Computed values

Q: What does r²SCAN+rVV10 give for an isolated Mo adatom on Ta(110) with 25% Pt in the top layer (remark: this method missed its lab check on metal adatoms; the added element's arrangement is assumed)?
A: The adsorption energy from the free atom (negative if bound) is -4.802 eV.

Q: What does DFT-PBEsol give for a single rhodium adatom on a bare AlN(10-10) surface (remark: the same calculation in r2SCAN+rVV10 missed its lab check on metal adatoms)?
A: The adsorption energy from the free atom (negative if bound) is -4.083 eV.

Q: What does r²SCAN+rVV10 give for a single Cu adatom on Cu(100) with Ir in a quarter of its top layer (remark: this method missed its lab check on metal adatoms; the adatom is partly embedded, or the surface buckles under it; the added element's arrangement is assumed)?
A: The adsorption energy from the free atom (negative if bound) is -3.993 eV.

Q: What does DFT-PBEsol give for a chlorine adatom on iridium (111) (remark: not checked against measurements)?
A: The adsorption energy from the free atom (negative if bound) is -3.317 eV.

Q: What does rev-vdW-DF2 give for an isolated Ir adatom on Cl-terminated Si(100)-(2×1) (one Cl per dimer atom) (remark: the same calculation in r2SCAN+rVV10 missed its lab check on metal adatoms; the adatom is metastable, as it's lower once it enters or rearranges the surface; it lies within the top layers, so is no ordinary adatom)?
A: The adsorption energy from the free atom (negative if bound) is -5.996 eV.

Task: estimate the RPBE result for a single Mo adatom on Ru(0001) with Ni in a quarter of its top layer (remark: the same calculation in r2SCAN+rVV10 missed its lab check on metal adatoms; the added element's arrangement is assumed).
Answer: adsorption energy from the free atom (negative if bound) -4.817 eV

Q: What does RPBE give for a single Ir adatom on W(110), with half a layer of O in threefold hollows (2×1) (remark: the same calculation in r2SCAN+rVV10 missed its lab check on metal adatoms)?
A: The adsorption energy from the free atom (negative if bound) is -5.932 eV.

Task: estimate the r²SCAN+rVV10 result for an isolated Cu adatom on strained Ti(0001) (in-plane εxx = εyy = −1.5%) (remark: this method missed its lab check on metal adatoms).
Answer: adsorption energy from the free atom (negative if bound) -3.643 eV

Task: estimate the RPBE result for a single Ru adatom on a 1-ML pseudomorphic Pd overlayer on Mo(110) (remark: the same calculation in r2SCAN+rVV10 missed its lab check on metal adatoms; the added element's arrangement is assumed).
Answer: adsorption energy from the free atom (negative if bound) -2.882 eV

Task: estimate the r²SCAN+rVV10 result for a single Mo adatom on Co(0001) with Pd in a quarter of its top layer (remark: this method missed its lab check on metal adatoms; functionals disagree on its spin; the added element's arrangement is assumed).
Answer: adsorption energy from the free atom (negative if bound) -3.617 eV

Q: What does RPBE give for an iridium adatom on silver (111) (remark: the same calculation in r2SCAN+rVV10 missed its lab check on metal adatoms)?
A: The adsorption energy from the free atom (negative if bound) is -2.596 eV.

Task: estimate the RPBE result for a single Pt adatom on Pt(111) (remark: the same calculation in r2SCAN+rVV10 missed its lab check on metal adatoms).
Answer: adsorption energy from the free atom (negative if bound) -3.876 eV

Q: What does RPBE give for a single iridium adatom on a bare TiN(100) surface (remark: the same calculation in r2SCAN+rVV10 missed its lab check on metal adatoms; the program warned about an electronic state)?
A: The adsorption energy from the free atom (negative if bound) is -3.895 eV.

Q: What does rev-vdW-DF2 give for a single Rh adatom on bare wurtzite ZnO(10-10) (remark: the same calculation in r2SCAN+rVV10 missed its lab check on metal adatoms)?
A: The adsorption energy from the free atom (negative if bound) is -2.546 eV.

Q: What does DFT-PBEsol give for a single zinc adatom on a bare GaN(10-10) surface (remark: the same calculation in r2SCAN+rVV10 missed its lab check on metal adatoms)?
A: The adsorption energy from the free atom (negative if bound) is -1.026 eV.

Task: estimate the DFT-PBEsol result for a single Ag adatom on Pd(111) (remark: the same calculation in r2SCAN+rVV10 missed its lab check on metal adatoms).
Answer: adsorption energy from the free atom (negative if bound) -2.724 eV

Task: estimate the DFT-PBEsol result for an isolated Cu adatom on a 1T-HfS2 monolayer (remark: the same calculation in r2SCAN+rVV10 missed its lab check on metal adatoms).
Answer: adsorption energy from the free atom (negative if bound) -3.283 eV

Q: What does r²SCAN+rVV10 give for an isolated iridium adatom on a two-layer pseudomorphic iridium film on the (111) surface of rhodium (remark: this method missed its lab check on metal adatoms; the program warned about an electronic state; functionals disagree on its spin; the slab's magnetism may be an artefact; the added element's arrangement is assumed)?
A: The adsorption energy from the free atom (negative if bound) is -5.428 eV.

Q: What does r²SCAN+rVV10 give for an individual aluminum atom on otherwise adsorbate-free W2N(001) with a tetragonal β-Mo2N-type lattice (remark: this method missed its lab check on metal adatoms; the slab's magnetism may be an artefact; the surface is metastable, as it has a lower form)?
A: The adsorption energy from the free atom (negative if bound) is -4.506 eV.